According to PBE0-D3(BJ) on r²SCAN+rVV10 geometries, the reaction Si-N + HCl → Si-Cl + H-N of one molecule with one Si-N bond in Si-rich hydrogenated amorphous silicon nitride (a-SiN:H, 13 at.% H, Si₅₂N₅₆H₁₆ supercell) (Si bonded to 3 N and 1 Si is attacked and N bonded to 3 Si leaves, its back bonds at 103° and 113° to the one 1.78 Å bond chosen for a low TS) (remark: not checked against measurements; the glass is a bond-switching model) has an E(pre-reaction complex) − E(empty glass) − E(free molecule) of -0.47 eV.